r²SCAN+rVV10 run on Zr4GeP2 in P21/m, monoclinic, V_{Zr}^0 (next to 4 P), 28 atoms/cell finished: density of electronic states g(E) within roughly 0.4 eV on either side of the Fermi level = 0.461 states/eV per atom
r²SCANh run on wurtzite MgTe in P63mc, hexagonal, Ir_{Mg}, 4.17% Ir substitution finished: theoretical maximum bandgap in the neighbourhood of the Fermi energy = 1.777 eV, theoretical HOMO-LUMO energy gap ΔE_HL = 1.777 eV, total magnetization of the cell = 3 μ_B, maximum spin magnetic moment on a single atom = 1.746 μ_B; vs measured: undoped MgTe (β, wurtzite, P63mc): band gap 3.49 eV (direct)
hybrid DFT (HSE06) run on Cu2AsSe2S in Cmc21, orthorhombic, (010) surface plane, 7.3 Å thick film finished: density of electronic states g(E) within roughly 0.2 eV on either side of the Fermi level = 0.389 states/eV per atom
hybrid DFT (HSE06) run on CaLaPd2As2 in P-3m1, (11-20) surface, 6.4 Å film finished: electron work function = 4.2 eV
DFT (LDA) run on Mo2C in R-3m, rhombohedral, (11-20) surface plane, 7.4 Å thick film (remark: doubtful: it includes the strain energy of another functional's geometry) finished: E_surf = 3.8 J m⁻²
hybrid DFT (HSE06) run on RuMgO3 in P6322, hexagonal finished: average volume per atom = 11 Å^3/atom
DFT (r2SCAN) run on RuTiP in P-62m, hexagonal, (10-10) surface plane, 10.7 Å thick film finished: mean distance to the closest neighbouring atom = 2.420 Å, film thickness (nucleus to nucleus) = 9.334 Å, shortest interatomic distance = 2.344 Å
HSE12 run on CaPt4Si2 in P42/mnm, Hf substituting for Ca, 1 in 4 finished: density of electronic states g(E) within roughly 0.4 eV on either side of the Fermi level = 0.275 states/eV per atom